Calculations on a surface Ru atom (bonded to 9 Ru, and to Cl of the adsorbate; level with the adsorbate-free surface's top heavy atom; one of 9 alike) beside the adsorbed product of the step MoCl5 → MoCl4* + Cl* on bare Ru(0001) slab (coverage 0.99 per nm²) with RPBE ΔSCF on r²SCAN+rVV10 geometries (remark: its lab check passed, but had no case like this; the product may have lower forms) yield a core-level Ru 3d5/2 binding energy (from the Fermi level, calibrated to one measured line) of 279.74 eV and a core-level Ru 3d5/2 binding-energy shift (relative to the substrate's own line) of -0.26 eV.